First-principles data

## AlN, (Li$_{Al}$–Sc$_{Al}$) defect complex, charge -1, spin 1/2, about Cs symmetry, nucleus: Sc with 5 N at 2.03 to 2.78 Å, part of the defect, 2.05 Å from the atom with the most spin
r2SCAN on HSE06 geometries results
remark: transition-metal guests' couplings missed their lab check
isotropic ⁴⁵Sc hyperfine coupling a: -20.0 MHz
axial ⁴⁵Sc hyperfine coupling b (A∥ = a + 2b): 4.51 MHz